{"compound": "ScGe2SbSe5", "space_group": "P3m1", "method": "PBEsol", "remark": "doubtful: it includes the strain energy of another functional's geometry", "E_f [eV per atom]": -0.6}
{"compound": "delta-tungsten mononitride", "space_group": "P-6m2", "system": "+0.5% strain applied along the [1-100] axis", "method": "PBEsol", "average transverse strain [%]": -0.124}